Calculated properties

At the binary-encounter-Bethe (BEB) theory on Hartree-Fock orbitals with an ωB97M-V threshold level, gaseous AlOBr (name: bromooxoaluminium) (remark: this method missed its lab check) shows a peak total electron-impact ionization cross section of 8.28 Å².

At the binary-encounter-Bethe (BEB) theory on Hartree-Fock orbitals with an ωB97M-V threshold level, gaseous Zn(OSiMe3) (name: (trimethylsiloxo)zinc) (remark: this method missed its lab check) shows a peak total electron-impact ionization cross section of 16.0 Å².

According to binary-encounter-Bethe (BEB) theory on Hartree-Fock orbitals with an ωB97M-V threshold, gaseous Si(OMe) (name: methoxosilicon) (remark: this method missed its lab check) has a peak total electron-impact ionization cross section of 8.01 Å².

At the binary-encounter-Bethe (BEB) theory on Hartree-Fock orbitals with an ωB97M-V threshold level, gaseous Cu(dmae)2 (name: bis(2-dimethylaminoethoxo)copper) (remark: not checked against measurements; its ionization threshold is unsure) shows a peak total electron-impact ionization cross section of 29.5 Å² and an electron energy at the peak of the ionization cross section of 86 eV.

According to binary-encounter-Bethe (BEB) theory on Hartree-Fock orbitals with an ωB97M-V threshold, gaseous InCpMe2 (name: (cyclopentadienyl)dimethylindium) (remark: this method missed its lab check) has a peak total electron-impact ionization cross section of 21.4 Å².

At the binary-encounter-Bethe (BEB) theory on Hartree-Fock orbitals with an ωB97M-V threshold level, gaseous P(SH)2 (name: bis(sulfanyl)phosphorus) (remark: this method missed its lab check) shows a peak total electron-impact ionization cross section of 11.6 Å².

At the binary-encounter-Bethe (BEB) theory on Hartree-Fock orbitals with an ωB97M-V threshold level, gaseous InMe2Et (name: ethyldimethylindium) (remark: this method missed its lab check) shows a peak total electron-impact ionization cross section of 16.0 Å².

According to binary-encounter-Bethe (BEB) theory on G0W0 levels//ωB97X-D3(BJ), gaseous RuO3 (name: ruthenium trioxide) (remark: not checked against measurements) has a peak total electron-impact ionization cross section of 8.84 Å² and an electron energy at the peak of the ionization cross section of 97 eV.

According to binary-encounter-Bethe (BEB) theory on G0W0 levels//ωB97X-D3(BJ), gaseous CoCp(vtms) (name: (cyclopentadienyl)(vinyltrimethylsilane)cobalt) (remark: not checked against measurements) has a peak total electron-impact ionization cross section of 34.4 Å² and an electron energy at the peak of the ionization cross section of 76 eV.

At the binary-encounter-Bethe (BEB) theory on Hartree-Fock orbitals with an ωB97M-V threshold level, gaseous GaPhCl2 (name: dichloro(phenyl)gallium) (remark: this method missed its lab check) shows a peak total electron-impact ionization cross section of 20.4 Å².

At the binary-encounter-Bethe (BEB) theory on G0W0 levels//ωB97X-D3(BJ) level, gaseous RuH(PF3)4 (name: hydridotetrakis(trifluorophosphine)ruthenium) (remark: not checked against measurements) shows a peak total electron-impact ionization cross section of 29.1 Å² and an electron energy at the peak of the ionization cross section of 104 eV.

At the binary-encounter-Bethe (BEB) theory on Hartree-Fock orbitals with an ωB97M-V threshold level, gaseous TeHEt (name: ethylhydridotellurium) (remark: this method missed its lab check) shows a peak total electron-impact ionization cross section of 11.3 Å².

At the binary-encounter-Bethe (BEB) theory on G0W0 levels//ωB97X-D3(BJ) level, gaseous YH2(NH2) (name: amidodihydridoyttrium) (remark: not checked against measurements) shows a peak total electron-impact ionization cross section of 9.28 Å² and an electron energy at the peak of the ionization cross section of 62 eV.

At the binary-encounter-Bethe (BEB) theory on G0W0 levels//ωB97X-D3(BJ) level, gaseous WF5(NEt2) (name: (diethylamido)pentafluorotungsten) (remark: not checked against measurements) shows a peak total electron-impact ionization cross section of 22.7 Å² and an electron energy at the peak of the ionization cross section of 94 eV.

At the binary-encounter-Bethe (BEB) theory on Hartree-Fock orbitals with an ωB97M-V threshold level, gaseous SeMePh (name: methyl(phenyl)selenium) (remark: this method missed its lab check) shows a peak total electron-impact ionization cross section of 19.6 Å².

At the binary-encounter-Bethe (BEB) theory on Hartree-Fock orbitals with an ωB97M-V threshold level, gaseous SiH3(StBu) (name: (tert-butanethiolato)silane) (remark: this method missed its lab check) shows a peak total electron-impact ionization cross section of 18.2 Å².